DFT results

Compound & Space group & Method & Result \\
\hline
Pt$_{2}$Pd$_{3}$Ni & P4/mmm, #123 & DFT-r2SCAN & incompressibility 212 GPa \\
LiSbS$_{2}$ & Pnma, #62 & r2SCAN+D4 & net spin moment 0.00 μB/atom \\
(221) ZnMo$_{3}$ surface & Pm$\bar{3}$n, #223 & DFT-r2SCAN & E$_{vac}$ − E$_{F}$ 4.15 eV \\
NaTi$_{7}$V$_{7}$O$_{28}$S & P1, #1 & DFT-HSE06 & computed energy gap 2.57 eV \\